Y4C2BiSb (space group P-6m2) was studied in r²SCAN, where its density of states at the Fermi energy equals 0.29 per eV per atom. ZnGa<sub>3</sub>Al (space group P-1, triclinic) was studied in r²SCAN, where its Al 3p orbital occupancy per atom equals 2.0 and its centre of gravity of the occupied Al 3p states with respect to the Fermi energy equals -4.73 eV. SrPd2SnSb (space group P4/nmm) was studied in r²SCAN, where its bare intraband plasma frequency ħω_p equals 5.08 eV, its smallest principal Drude plasma energy ħω_p equals 4.58 eV, its energy of the lowest plasmon mode equals 12.58 eV, its plasmonic quality factor −ε<sub>1</sub>/ε<sub>2</sub> at 633 nm equals 0.99, its solar absorptance α<sub>s</sub> (opaque) equals 37 % and its visible light transmittance of a 10 nm film equals 52 %. LaAuGa (space group Pnma) was studied in r²SCAN, where its bare intraband plasma frequency ħω_p equals 3.25 eV, its smallest principal Drude plasma energy ħω_p equals 3.07 eV, its energy of the lowest plasmon mode equals 12.57 eV, its solar absorptance α<sub>s</sub> (opaque) equals 45 %, its visible light transmittance of a 10 nm film equals 26 % and its width of the photon-energy range with hyperbolic dispersion equals 0.00 eV. AgAu2 (space group Cmcm) was studied in r²SCAN (remark: metallic, and in good metals electrons carry most of the heat), where its B/G equals 5.27, its longitudinal sound velocity equals 3.26 km/s, its transverse acoustic velocity equals 1.27 km/s, its mean sound speed equals 1.44 km/s, its T<sub>D</sub> equals 165 K and its minimum phonon thermal conductivity equals 0.48 W/m·K. Within r2SCAN+rVV10, La<sub>4</sub>As<sub>3</sub>Se (space group Pmmm, orthorhombic) is found to have a plasma frequency of 3.28 eV, a Fermi velocity v<sub>F</sub> (rms) of 6.73 ×10⁵ m/s, a ρλ of 31.2 ×10⁻¹⁶ Ω m², a smallest intraband plasma frequency of 3.21 eV, a maximum plasma frequency of 3.38 eV and a product of resistivity and electron mean free path along the most favourable axis of 29.8 ×10⁻¹⁶ Ω m². CaZn<sub>2</sub>Sn<sub>2</sub> (space group P4/nmm, tetragonal) was studied in r²SCAN, where its theoretical E<sub>g</sub> equals 0.00 eV. Within r2SCAN+rVV10, BaPuCl4 (space group C2/c) is found to have a μ_0M_s of 0.41 T. Sr<sub>2</sub>PN<sub>3</sub> (space group Cmce, orthorhombic) was studied in r²SCAN, where its energy offset between the first and second valence bands equals 0.03 eV. BaOsO<sub>3</sub> (space group Pm-3m, cubic) was studied in r²SCAN, where its plasma frequency equals 3.03 eV, its Fermi velocity v<sub>F</sub> (rms) equals 4.92 ×10⁵ m/s and its ρλ equals 27.5 ×10⁻¹⁶ Ω m². Within r²SCAN, GaPd$_2$Tb (space group Pnma) is found to have an imaginary part of the interband dielectric function at 3 eV of 12 and an imaginary part of the interband dielectric function at 5 eV of 5.6. CuNiSbSe<sub>3</sub> (space group P2<sub>1</sub>2<sub>1</sub>2<sub>1</sub>, orthorhombic) was studied in r2SCAN + spin-orbit coupling, where its VB spin splitting equals 31 meV and its spin splitting of the conduction band equals 7 meV. C<sub>22</sub>H<sub>17</sub>P (space group P2<sub>1</sub>, monoclinic) was studied in r2SCAN+rVV10, where its m<sub>e</sub>* along b equals 0.76 m_0. Within r²SCAN, VCoIr2 (space group P4/mmm) is found to have a largest sphere-integrated spin magnetisation of 1.38 Bohr magnetons. RhPd14Ga (space group Amm2) was studied in r²SCAN, where its mean net atomic charge of Rh from Bader analysis equals 0.00 e, its mean net atomic charge of Pd from Bader analysis equals -0.05 e and its mean net atomic charge of Ga from Bader analysis equals 0.72 e. MgNi3In2 (space group Cmmm) was studied in r²SCAN, where its orbital-resolved DOS at E<sub>F</sub> for Ni 3d (eV⁻¹ per Ni atom) equals 0.63, its orbital-resolved DOS at E<sub>F</sub> for In 5s (eV⁻¹ per In atom) equals 0.056 and its orbital-resolved DOS at E<sub>F</sub> for In 5p (eV⁻¹ per In atom) equals 0.31.